- AlZr₂C MAX phase (P6₃/mmc, no. 194): r²SCAN+SOC volume per atom 17.4 A^3/atom
- HfAlC2 (P4/mmm), +1.2% uniaxial strain along [001]: HISS (remark: without LO-TO splitting) maximum zone-center phonon frequency (no LO-TO splitting) 653 cm^-1
- AlNb₂ (I4/mmm, no. 139), on the lattice of Nb2In: r²SCAN-L near-Fermi-level density of states (DOS, window half-width ≈ 0.2 eV) 1.050 states/eV per atom, mean Fermi speed 2.844 10⁵ m/s
- BiFr₄AsSb₄ (Fmm2, no. 42): HSE06 (remark: doubtful: it includes the strain energy of another functional's geometry) formation enthalpy -0.37 eV per atom
- AgBa₂O₂F (R-3m, no. 166): HSE06 c33 58.33 GPa, c44 12.11 GPa, Hill-averaged Poisson ratio 0.372, isotropic aggregate VP 3.549 km s⁻¹, transverse sound velocity vt of the polycrystalline aggregate 1.603 km s⁻¹, elastic Debye temperature θD 189.7 K
- Ni₃Nb₂Mg (P4/mmm, no. 123): PET-OMat-S (machine-learned potential) bulk modulus B0 138 GPa
- ZnBa₄ (I4/m, no. 87): r²SCAN+SOC (remark: doubtful: it includes the strain energy of another functional's geometry) formation enthalpy -0.08 eV per atom
- Sc₂CuO (R3m, no. 160), -1.5% biaxial strain in the (0001) plane: PBEsol computed energy gap 0.00 eV